Ag$_{2}$FNb$_{3}$S$_{5}$ (P6$_{3}$cm), carriers: both
functional: HSE06 with spin-orbit coupling where it matters, at 300 K
density-of-states mass of the electrons in HSE06: 0.91 mₑ
density-of-states mass of the holes in HSE06: 0.98 mₑ

As$_{4}$CuGaSi$_{2}$ (I$\bar{4}$2m)
functional: HSE06
theoretical least direct gap: 0.77 eV

AsCdK (2 1 0) surface (Pbca)
functional: r2SCAN
surface energy: 0.35 J/m2

AgGaGe$_{2}$P$_{4}$ (I$\bar{4}$), temperature: 300, grain: 50
functional: Boltzmann equation in PET-MAD, on a structure that the potential relaxed and DFT didn't
mean lattice thermal conductivity at 300 K by the Boltzmann equation in a learned potential: 12.84 W/(m K)
lattice thermal conductivity in its best direction at 300 K by the Boltzmann equation in a learned potential: 13.62 W/(m K)
lattice thermal conductivity in its worst direction at 300 K by the Boltzmann equation in a learned potential: 11.27 W/(m K)
ratio of the best direction's lattice thermal conductivity to the worst's at 300 K by the Boltzmann equation in a learned potential: 1.21
mean lattice thermal conductivity with one isotope of each element at 300 K by the Boltzmann equation in a learned potential: 13.18 W/(m K)
mean width of the phonons, as a share of their frequency, at 300 K by the Boltzmann equation in a learned potential: 0.74 %

CaTe$_{2}$ (Pa$\bar{3}$)
functional: HSE06
theoretical band gap: 2.59 eV

BaGe2 (Pnma), temperature: 300
functional: r2SCAN+rVV10
lattice thermal conductivity in its best direction at 300 K by the Boltzmann equation in r2SCAN: 1.29 W/(m K)
mean lattice thermal conductivity with one isotope of each element at 300 K by the Boltzmann equation in r2SCAN: 1.17 W/(m K)
share of the heat-carrying phonons' scattering that is by four-phonon collisions at 300 K by the Boltzmann equation in r2SCAN: 9.3 %
free path beyond which half of the heat is carried at 300 K by the Boltzmann equation in r2SCAN: 23.1 nm
lattice thermal conductivity along a at 300 K by the Boltzmann equation in r2SCAN: 1.02 W/(m K)
lattice thermal conductivity along b at 300 K by the Boltzmann equation in r2SCAN: 1.29 W/(m K)

MnAlSi (I4mm)
functional: r2SCAN
volume: 11.9 Å³/atom

Be2BPN4 (I-4)
functional: HSE06
lattice thermal conductivity along a at 300 K by the Boltzmann equation in HSE06: 269.62 W/(m K)
lattice thermal conductivity along b at 300 K by the Boltzmann equation in HSE06: 269.62 W/(m K)
lattice thermal conductivity along c at 300 K by the Boltzmann equation in HSE06: 304.13 W/(m K)
free path beyond which half of the heat is carried at 300 K by the Boltzmann equation in HSE06: 251.7 nm
mean lattice thermal conductivity with one isotope of each element at 300 K by the Boltzmann equation in HSE06: 292.71 W/(m K)
share of the heat-carrying phonons' scattering that is by four-phonon collisions at 300 K by the Boltzmann equation in HSE06: 1.5 %

BSe$_{2}$Zr$_{3}$ (P6$_{3}$/mmc)
functional: phonons alone in r2SCAN, at 300 K
mean free path of electrons at 300 K in r2SCAN: 9.3 nm

Cu5V2O10 (P21/c)
functional: r2SCAN+U
shear modulus: 38 GPa
Young's modulus: 91 GPa

CrFeV$_{2}$ (2 1 1) surface (Fm$\bar{3}$m), non-spin-polarized
functional: PBEsol
work function: 4.08 eV

half-Heusler HfIrSb
functional: r2SCAN+rVV10
shear modulus: 80 GPa
Young's modulus: 208 GPa

indium(III) oxide (C2/m)
functional: r2SCAN
Fröhlich coupling α of the electrons: 1.09
binding of the electrons' large polaron: 62.3 meV
mass of the electrons' large polaron: 0.231 mₑ
mean energy of the longitudinal polar phonons: 56 meV
electronic permittivity behind the polarons: 4.50
static permittivity behind the polarons: 15.6

Cs2InAlSe4 (C2/c), temperature: 300
functional: r2SCAN
lattice thermal conductivity in its best direction at 300 K by the Boltzmann equation in r2SCAN: 0.58 W/(m K)
mean lattice thermal conductivity with one isotope of each element at 300 K by the Boltzmann equation in r2SCAN: 0.49 W/(m K)
share of the heat-carrying phonons' scattering that is by four-phonon collisions at 300 K by the Boltzmann equation in r2SCAN: 15.8 %
free path beyond which half of the heat is carried at 300 K by the Boltzmann equation in r2SCAN: 23.2 nm
lattice thermal conductivity along a at 300 K by the Boltzmann equation in r2SCAN: 0.58 W/(m K)
lattice thermal conductivity along b at 300 K by the Boltzmann equation in r2SCAN: 0.57 W/(m K)

Se$_{6}$Si$_{2}$SnTi (R3)
functional: r2SCAN+rVV10
volume: 24.8 Å³/atom

MoN$_{6}$Si$_{2}$Ti$_{2}$ (P$\bar{3}$m1)
functional: r2SCAN
formation energy: -1.25 eV/atom

molybdenum monoboride (0 0 1) surface (I4$_{1}$/amd)
functional: r2SCAN
work function: 4.59 eV

AlRuSc$_{2}$ (P4/mmm)
functional: SCAN
net magnetic moment: 0.00 μB/atom

ordered Rb0.75Li0.25Br (Pmmn, no. 59)
functional: r2SCAN+rVV10
net magnetic moment: 0.00 μB/atom

InO$_{6}$Sc$_{3}$ (01$\bar{1}$2) surface (R3)
functional: r2SCAN
surface energy: 1.35 J/m2

Mg3GeSb4(BF4)4F18 (R-3)
functional: the static χ⁽²⁾, static, by perturbation theory
largest static d for like polarisations: 0.00 pm/V
powder-averaged static d: 0.00 pm/V

niobium diphosphide (1 1 1) surface (C2/m)
functional: PBEsol
work function: 4.70 eV

Li6Nb2O7 (P-1)
functional: G₀W₀@r2SCAN (with r2SCAN's spin-orbit coupling added)
theoretical least direct gap by G0W0 with spin-orbit coupling: 1.69 eV
theoretical excess of the least direct gap over the band gap by G0W0 with spin-orbit coupling: 0.16 eV

Cs2MoO3 (Cmcm)
functional: r2SCAN+U
shear modulus: 22 GPa
Young's modulus: 57 GPa